Calculations on InPt5P (P4/mmm) with rSCAN yield a D(E) averaged from about 0.2 eV below to about 0.2 eV above EF of 0.177 states/eV per atom.
With DFT-PBEsol, we obtain for RuW2Ta (Pm) a D(E) averaged from about 0.2 eV below to about 0.2 eV above EF of 0.864 states/eV per atom, an average electron speed at the Fermi level of 4.052 10⁵ m/s, a G_VRH of 122.4 GPa, a Hill Young's modulus EH of 321.9 GPa, a Drude plasma energy ħω_p averaged over directions of 5.872 eV and a bulk resistivity × MFP, directional mean of 7.616 10⁻¹⁶ Ω m².
With DFT (LDA), we obtain for Rh (P63/mmc) (+2% biaxial strain in the (0001) plane, other dimensions held) a D(E) averaged from about 0.2 eV below to about 0.2 eV above EF of 1.523 states/eV per atom, an average electron speed at the Fermi level of 4.013 10⁵ m/s, an energy relative to the unstrained structure of 23.25 meV per atom and a mean in-plane stress (negative in compression) of 12.97 GPa.
Calculations on Zr3O (R-3c) with SG4 yield a D(E) averaged from about 0.2 eV below to about 0.2 eV above EF of 0.429 states/eV per atom.
Calculations on HfTa5Ti2 (I4/mmm) with DFT-PBEsol yield a D(E) averaged from about 0.2 eV below to about 0.2 eV above EF of 1.720 states/eV per atom, a G_VRH of 42.47 GPa, a Hill Young's modulus EH of 117.4 GPa, a c11 of 206.8 GPa, a c12 of 147.0 GPa and a c13 of 146.8 GPa.
With DFT-r2SCAN, we obtain for AuGeAs2 (C2/m) (-0.75% equibiaxial strain in (010)) a D(E) averaged from about 0.2 eV below to about 0.2 eV above EF of 0.307 states/eV per atom, an average electron speed at the Fermi level of 9.342 10⁵ m/s, an energy relative to the unstrained structure of 0.911 meV per atom and a mean in-plane stress (negative in compression) of -1.044 GPa.
Calculations on TiNbWN3 (P-6) with DFT-PBEsol yield a D(E) averaged from about 0.2 eV below to about 0.2 eV above EF of 0.069 states/eV per atom, a G_VRH of 255.2 GPa, a Hill Young's modulus EH of 615.7 GPa, a c11 of 652.3 GPa, a c12 of 191.6 GPa and a c13 of 151.7 GPa.
With DFT-r2SCAN, we obtain for Au2RhSc (P4/mmm) (uniaxially strained by +1.5% along [110]) a D(E) averaged from about 0.2 eV below to about 0.2 eV above EF of 0.139 states/eV per atom, an energy relative to the unstrained structure of 0.980 meV per atom and a stress along the uniaxial loading direction (positive for tension) of 1.295 GPa.